Simulation summary

In-Ga-O in the amorphous phase (In:Ga at. ratio 1:5), Ga atom (neighbours O at 1.79, 1.79, 1.87 and 1.94 Å; nearest metal Ga at 2.69 Å; 2.29 Å from the defect) at interstitial H (charge +1; as a hydroxyl; nearest metals Ga at 2.3 Å, Ga at 2.5 Å, In at 2.5 Å, Ga at 2.6 Å and Ga at 3.0 Å)
functional: LAK on r2SCAN geometries
remark: such values missed their lab check; a learned potential made the glass
quadrupole interaction constant C_Q of the ⁷¹Ga nucleus: 31.0 MHz
η (EFG): 0.56

In-Zn-O in the amorphous phase (In:Zn at. ratio 5:1), O atom (bonded to 2 In and 2 Zn; 3.51 Å from the defect) at interstitial H (charge -1; as H on metal; nearest metals Zn at 1.8 Å, In at 2.0 Å, In at 3.3 Å, In at 3.3 Å and In at 3.4 Å)
functional: r2SCAN
remark: not checked against measurements; a learned potential made the glass; usually not the lowest form at this charge; without the cell's charged background, about 0.2 eV higher per unit of positive charge; with the core hole its sign may differ
initial-state O 1s core-level binding energy shift relative to the O average in the defect-free film: -0.34 eV
O 1s binding energy shift in the initial-state approximation, relative to the same atom without the defect: -0.12 eV

HfSiO4 (I41/amd), Al on Si's site next to F on O's site, charge 0, Cs symmetry, local vibrational mode: the only one, in a phonon gap
functional: RPBE at r2SCAN's lattice
remark: its lab check passed, but had no case like this; may lie within the host's longitudinal optical band
harmonic wavenumber: 575 1/cm

initially bare Rh(111), after adsorbing 8.0 N per nm², removal of one surface atom as Rh(g), 0.75 nm² cell
functional: rev-vdW-DF2//r2SCAN+rVV10
remark: not checked against measurements; an upper bound; r2SCAN+rVV10's magnetism here may be an artefact
E_rem, lowest value among the sites found, any ligands sourced from the surface: 7.16 eV

SiO2 in the α-cristobalite phase with 4.9 F atoms per nm² on its (101) facet, one impact of a neutral 25 eV Ar atom, polar angle 0°, aim 0.1 Å from highest Si, trajectory clearing F at 1.3 Å above the top by 0.72 Å and Si at 0.1 Å below the top by 0.10 Å, T_slab = 0 K
functional: RPBE molecular dynamics
remark: not checked against measurements; one trajectory, not a mean
max. Ar depth relative to the highest host atom (positive below, negative above): -1.27 angstrom
maximum recoil energy of any slab atom: 11.97 eV

ligand-exchange pathway from GaF3 + GeH4 to GaHF2 + GeH3F in the gas phase
functional: PW6B95-D3(BJ)//ωB97X-D3(BJ)
remark: not checked against measurements
singlet TS enthalpy relative to isolated reactants (T = 298 K): 20.1 kJ/mol

gaseous SiCpF2, name: (cyclopentadienyl)difluorosilicon
functional: binary-encounter-Bethe (BEB) theory on G0W0 levels//ωB97X-D3(BJ)
remark: this method missed its lab check
maximum total electron-impact ionization cross section: 16.5 Å²

CH3CCHC(CH3)O adsorbed on Al-terminated NiAl(100)
functional: rev-vdW-DF2
shortest interfacial C–Al bond, adsorbate C to surface Al: 2.03 angstrom
shortest interfacial O–Al bond, adsorbate O to surface Al: 1.81 angstrom
longest intra-adsorbate C-C bond length: 1.53 angstrom
intra-adsorbate C–O bond length: 1.32 angstrom